Crystal, Space group, System, expt., Method, Result
chalcopyrite BeSiAs2, I-42d, -, -, r²SCAN+rVV10, volume 18.8 Å³/atom
HgZn₂Te₃, "Cc, No. 9", -, -, DFT-HSE06, net magnetic moment 0.00 μB/atom
Sc₄Zr₃NbN₈, "R-3m, No. 166", -, -, DFT-r2SCAN, density 5.94 g/cm³; cohesive energy 6.87 eV/atom; states at Fermi level 0.271 per eV per atom
silicon carbide, "R-3m, No. 166", "temperature: 300, grain: 20", "SiC (6H, P63mc): thermal conductivity = 4.9 W/(cm K) (298 K)", Boltzmann equation in r²SCAN, "mean lattice thermal conductivity at 300 K by the Boltzmann equation in r2SCAN 321.42 W/(m K); lattice thermal conductivity in its worst direction at 300 K by the Boltzmann equation in r2SCAN 232.62 W/(m K); ratio of the best direction's lattice thermal conductivity to the worst's at 300 K by the Boltzmann equation in r2SCAN 1.57; mean width of the phonons, as a share of their frequency, at 300 K by the Boltzmann equation in r2SCAN 0.14 %; share of the lattice thermal conductivity that is tunnelling between modes at 300 K by the Boltzmann equation in r2SCAN 0.75 %; mean lattice thermal conductivity in r2SCAN at 300 K in grains of 20 nm 30.0 W/(m K)"
BaNi₃Ge₂, "P6₃/mmc, No. 194", "(0001) face, no spin", -, DFT-r2SCAN, work function 2.15 eV
lanthanum niobate, "P2₁/c, No. 14", -, "LaNbO4 (monoclinic, C2/c): density = 5.906 g/cm³ (powder, X-ray density, XRD unit cell)", DFT-r2SCAN, density 5.95 g/cm³; energy above competing phases 27 meV/atom; cohesive energy 7.02 eV/atom
Ca3NdCu2Al2O10, P21, "wavelength: 555, thickness: 200", -, "r²SCAN, for the best-conducting or the mean polarisation", photon energy at which transitions between bands give an ε2 of 1 for the best-conducting or the mean polarisation 0.45 eV
InSnGeAs, "Pmn2₁, No. 31", -, -, DFT-HSE06, calculated least direct gap 0.13 eV